Sr2MgWO6 [I4/m], (100) surface, 8.3 Å film by r²SCAN => ionization potential (IP) 5.53 eV